crystal	symmetry	system	theory	remark	result
an extra F atom in amorphous W36Si14N50	-	mean over cells, without zero-point energy	PBEsol on rescaled r²SCAN geometries	not checked against measurements; the glass itself settled at a site, which makes this unsure; a most stable site has a host atom moved to another place, and a lower one may have been missed; a cell of the glass isn't fully settled; a learned potential made the glass	solution energy at the most stable site (per atom, from F2 gas) -3.88 eV
rhombohedral LAO	-	interstitial Co diffusion, path: the lowest for long-range travel, charge 0	r2SCAN	rough, as the host's stress is far from linear; a rival form or path lies close; the supercell may bias an open shell's anisotropy; depends on the cell's size; not checked against measurements	slope of the migration barrier with tensile biaxial strain in the (001) plane -36 meV/%; slope of the migration barrier with tensile strain under uniaxial stress along [100] (minimum over orientations) -41 meV/%; slope of the migration barrier with tensile strain under uniaxial stress along [100] (maximum over orientations) 28 meV/%
aluminum nitride (AlN)	-	B-on-Al substitution paired with an Y-on-Al substitution, charge -1, spin 1/2, about Cs symmetry, nucleus: Al with 4 N at 1.89 to 1.92 Å, 3.13 Å from the atom with the most spin, mean of 2 alike	PBEsol on HSE06 geometries	the isotropic part lacks core polarization	isotropic ²⁷Al hyperfine coupling a 42.3 MHz; axial ²⁷Al hyperfine coupling b (A∥ = a + 2b) 1.81 MHz
tungsten disilicide (WSi2)	I4/mmm	Sc diffusion via vacancies, W-site substitutional–vacancy pair, vacancy also on the W site	RPBE on r²SCAN geometries	not checked against measurements; an upper bound; activation energies built on it missed their lab check	migration barrier (within the (001) plane) 6.39 eV; upper bound on the migration barrier (in all three dimensions) 9.18 eV; top of the highest hop in which the guest moves (above the lowest guest-vacancy pair) 3.75 eV
the gas-phase dissociative electron attachment e⁻ + SeH(NiPr2) → SeH⁻ + NiPr2	-	-	CCSD(T)//ωB97X-D3(BJ)	not checked against measurements	thermochemical threshold energy at 0 K -0.18 eV
an extra Pt atom in amorphous Si2N2O	-	mean over cells' lowest sites	DD-PBE0 on r²SCAN geometries	not checked against measurements; a learned potential made the glass; the guest binds to a flaw of the glass in some cells	transition level above valence band (+2/+1) 1.35 eV; transition level above valence band (+1/0) 1.44 eV; transition level above valence band (0/-1) 4.10 eV
V_N near the Si3N4/Al0.25Ga0.75N interface on the polar faces of Al0.25Ga0.75N	-	1.5 Å into amorphous Si3N4 from interface 1 (metal-polar Al0.25Ga0.75N(0001)/Si3N4), site bonded to 1 Ga and 2 Si	HISS	one site in one model; shallow levels aren't counted; the defect moves or rebonds away from this site	stable charge with the Fermi level at the VBM of Al0.25Ga0.75N 1 e; stable charge with the Fermi level at the CBM of Al0.25Ga0.75N -1 e
polar orthorhombic (Pca21) Hf0.5Zr0.5O2 with Sr on 6.25% of the cation sites and Ta on 12.5% of the cation sites	-	no applied stress, one quasirandom Hf13Zr13Ta4Sr2O64 supercell, single-domain homogeneous reversal, Pbcm-mediated, O crossing from one side of the cation planes to the other	r²SCAN+rVV10	-	volume per cation site (at the transition state) 33.12 Å³; computed band gap (at the transition state) 3.67 eV
bare monoclinic HfO2(001)	-	Mo atom (bonded to 6 C) of intact adsorbed Mo(CO)6, coverage 0.95 per nm²	HSE06 ΔSCF on r²SCAN+rVV10 geometries	not checked against measurements; the surface is metastable, as it has a lower form; a bond of the surface opens; less sure for a transition metal in a compound	core-level Mo 3d5/2 binding-energy shift (relative to Mo bonded to 6 C in gaseous hexacarbonylmolybdenum) -1.44 eV
reaction of H2O with Se(GeH3)(GeH2OH) in water to give SeH(GeH3) and GeH2(OH)2	-	non-ionized species at 1 mol·L⁻¹ in pure water, solvent not modeled explicitly	ωB97M-V/C-PCM//B3LYP-D4	checked against only a few measurements	Gibbs energy of reaction at 25 °C 14.6 kJ/mol
pristine β-Si3N4(10-10)	-	C atom (bonded to 3 H, and to Si of the surface) of intact adsorbed GaMe3, coverage 0.76 × 10¹⁴ cm⁻²	r²SCAN+rVV10	partly dissociated, with a bond stretched by over 18%; at best metastable, as a reacted form is lower	shortest bond length C-H 1.09 Å; longest bond length C-H 1.11 Å; bond length C-Si (to the surface) 1.91 Å; height above the adsorbate-free surface's top heavy atom 2.2 Å
4H-silicon carbide	-	Pd-on-Si substitution, 4H polytype, charge -2, spin 1, on the hexagonal site of Si, about C3v symmetry, nucleus: Pd with 4 C at 2.09 to 2.14 Å, part of the defect and with the most spin	DD-PBE0 on HSE06 geometries	the ground state is unsure	net spin on the atom (in its Voronoi cell) 0.732 electrons
O vacancy near the interface of SiO2 on the polar faces of 4H-SiC	-	3.5 Å into the amorphous SiO2 from interface 1, the Si face, (0001), of 4H-SiC against SiO2, total charge 0, reaction: Si-Si + NH3 → Si-NH2 + H-Si	r2SCAN	one path at one site in one model; the bonds that change differ from those named; more than one step, with one saddle converged; not checked against measurements	energy of the transition state relative to the neutral site alone and NH3 in the gas 3.14 eV
α-Al2O3	R-3c	Hg on Al's site, charge 0, spin 1/2, about C1 symmetry, nucleus: Hg with 6 O at 2.05 to 2.31 Å, part of the defect, 2.2 Å from the atom with the most spin	HSE06	-	net spin on the atom (in its Voronoi cell) 0.243 electrons; net s spin on the atom (in its PAW sphere) -0.022 electrons; net p spin on the atom (in its PAW sphere) -0.015 electrons; net d spin on the atom (in its PAW sphere) 0.262 electrons
amorphous In-Zn oxide (In:Zn = 2:1)	-	O atom (bonded to 2 In and 2 Zn at 2.04 to 2.11 Å), defect-free, quenched sample 4	r2SCAN	such values missed their lab check; a learned potential made the glass	quadrupole coupling C_Q of ¹⁷O 2.05 MHz; field-gradient asymmetry η 0.88
non-crystalline In–Ga–Zn oxide with [In]:[Ga]:[Zn] = 2:3:1	-	H atom (neighbours Ga at 1.62 Å (which has 3 O), In at 2.16 Å (5 O); nearest O at 2.69 and 2.78 Å) at an O vacancy holding two H (charge +2; as one H on metal and a hydroxyl; the missing O was bonded to 1 In, 2 Ga and 1 Zn; nearest metals Ga at 1.8 Å, Ga at 2.3 Å, In at 2.4 Å, Zn at 2.8 Å and Ga at 3.4 Å)	HSE06 on r²SCAN geometries	such values missed their lab check, which had only other elements; a learned potential made the glass	quadrupole coupling C_Q of ²H 0.063 MHz; field-gradient asymmetry η 0.37